## Ta5Mo2(0001) in R-3m, slab thickness = 19.5 Å
TM results
work function: 3.71 eV

## Sc8In4Al4ON15 in R3m
N12 results
calculated widest gap near the Fermi level: 0.877 eV
calculated gap between filled and empty levels: 0.000 eV

## FrGaSSe(100) in P-1, slab thickness = 11.1 Å
r2SCAN meta-GGA results
electron affinity: 2.56 eV

## BaAu2SnS4(010) in I222, slab thickness = 3.8 Å
MS0 results
electron affinity: 3.63 eV

## SrCoO6At in P312, neutral O self-interstitial, calculated in a cell of 27 atoms
DD-RSH-CAM results
remark: doubtful
calculated widest gap near the Fermi level: 3.146 eV

## SbNbSe4 in C2/m, 2D sheet, layer count 2
rev-vdW-DF2 results
remark: doubtful: the cells may differ in a second way, such as a distortion that only some of them made, so their differences needn't come from the stated change
density of states within about 0.2 eV of the Fermi level: 0.185 states/eV per atom

## Hf5Te4(101) in I4/m, slab thickness = 14.1 Å
HSE06 hybrid DFT results
density of states within about 0.2 eV of the Fermi level: 0.456 states/eV per atom

## CaMg5Se6(010) in C2/m, slab thickness = 17.6 Å
HSE06 hybrid DFT results
surface energy: 0.83 J/m²

## 3R-GaSe, Pb incorporated on the Ga sublattice (site 2 of 2), 1 out of 14
r2SCAN+D3(BJ) results
lattice constant a: 3.799 Å
mean distance from the doped site to its 4 nearest neighbours: 2.788 Å
change in volume per atom: 2.879 %

## Mg2Zr2Cd in I4/mmm
r2SCAN meta-GGA results
volume: 21.9 Å³ per atom

## TiAl3-type VPt3(100), slab thickness = 3.8 Å
DFT-LDA results
calculated band gap: 0.00 eV

## Rh5Ni4(101) in I4/mmm, slab thickness = 13.2 Å
GGA-PBEsol results
density of states within about 0.2 eV of the Fermi level: 1.819 states/eV per atom
spin polarisation near the Fermi level: -3.94 %
largest spin moment on one atom: 0.514 μB

## FeCo4Pd2Pt3 in Pmm2
PET-OMat-S (machine-learned potential) results
transverse speed of sound in a polycrystal: 2.568 km/s
elastic Debye temperature: 356.7 K

## TiCoNi2Al4 in P4/mmm, Hf incorporated on the Ti sublattice, 1 out of 4
HSE06 hybrid DFT results
substitution energy: 0.46 eV

## MoSSe, Sb incorporated on the Se sublattice in a sheet, 1 out of 12
HISS results
remark: doubtful
electron affinity: 5.23 eV

## SnSSe, neutral S-on-Se antisite in a sheet, 24-atom cell
r2SCAN meta-GGA results
electron affinity: 5.23 eV

## CoNi3Cu2Al6 in Amm2, Ga incorporated on the Al sublattice (next to 6 Al, 2 Cu and 6 Ni), 1 out of 12
DFT-LDA results
remark: doubtful: it includes the strain energy of another functional's geometry
substitution energy: 0.53 eV

## MgCdS2 in P-4m2, (100) surface, 10.2 Å film
HSE06 hybrid DFT results
surface energy: 0.51 J/m²

## InGa6P3NSb3 in Cm
PET-OMat-S (machine-learned potential) results
volume: 23.4 Å³ per atom

## Y2Ge2Bi in P4/mbm, neutral Y vacancy defect, calculated in a cell of 30 atoms
HSEsol results
density of states within about 0.4 eV of the Fermi level: 0.381 states/eV per atom

## MgNi2AsO6 in R3, neutral interstitial Cu atom, calculated in a cell of 40 atoms
r2SCAN meta-GGA results
remark: doubtful
density of states within about 0.4 eV of the Fermi level: 0.199 states/eV per atom
spin polarisation near the Fermi level: 97.46 %
net spin moment of the cell: 13 μB
largest spin moment on one atom: 1.581 μB

## Pd2AgSe4 in Fd-3m, neutral Se vacancy defect, calculated in a cell of 56 atoms
r2SCAN meta-GGA results
density of states within about 0.4 eV of the Fermi level: 0.464 states/eV per atom

## HfTeSe4 in C2/m, 2D sheet, layer count 2
optB88-vdW results
calculated smallest direct gap: 0.848 eV

## fluorite-type UN2(111), slab thickness = 18.1 Å
GGA-PBEsol results
ionization energy: 5.43 eV

## Y2AgSn in P4/mmm, neutral Sn vacancy defect, relative to the pure elements, supercell of 32 atoms
rMS-RPBEl results
remark: doubtful: it includes the strain energy of another functional's geometry
formation energy: 2.25 eV

## ordered Hg0.5Zn0.5SnSb2 in I-4, Fe incorporated on the Sn sublattice (site 2 of 2), 1 out of 8
HSE06 hybrid DFT results
remark: doubtful: the moment doesn't fit the electron count, so bands are partly filled on this k-mesh
calculated gap between filled and empty levels: 0.000 eV
net spin moment of the cell: 3.743 μB
largest spin moment on one atom: 3.511 μB

## ZnGa2S2Te2 in P1
GGA-PBEsol results
hole mass (harmonic mean over directions): 0.289 m_e
shear modulus (Hill average): 24.10 GPa
Young's modulus (Hill average): 60.36 GPa
Poisson's ratio (Hill average): 0.253
longitudinal speed of sound in a polycrystal: 3.829 km/s
transverse speed of sound in a polycrystal: 2.203 km/s

## La4PtPd3 in Pmm2, In substituting for Pd (site 2 of 3), 16.7% In
GGA-PBEsol results
density of states within about 0.4 eV of the Fermi level: 0.787 states/eV per atom

## SrV2O6(110) in C2/m, slab thickness = 13.4 Å
HSE06 hybrid DFT results
remark: doubtful: the cells may differ in a second way, such as a distortion that only some of them made, so their differences needn't come from the stated change
calculated band gap: 3.87 eV

## Y4IrAg3 in P4/mmm, (110) surface, 7.4 Å film
r2SCAN meta-GGA results
surface energy: 1.09 J/m²

## Y2Fe2CSn2 in C2/m
r2SCAN meta-GGA results
volume: 18.6 Å³ per atom

## La5Y3S8 in R-3m
PET-MAD-S 1.6+D3(BJ) (machine-learned potential) results
elastic constant C44: 65.15 GPa
Poisson's ratio (Hill average): 0.289